Calculated properties

InGaZnO4 (amorphous, low density, 4.75 g/cm³), O atom (bonded to 3 Ga; 3.65 Å from the defect) at interstitial H (charge +1; as a hydroxyl; nearest metals Zn at 2.6 Å, In at 2.6 Å, In at 2.7 Å, Ga at 3.3 Å and Ga at 3.6 Å) / r2SCAN (remark: such values missed their lab check; a learned potential made the glass; includes a lasting rearrangement of the glass) / ¹⁷O quadrupole coupling constant (C_Q): 5.10 MHz / quadrupolar asymmetry: 0.19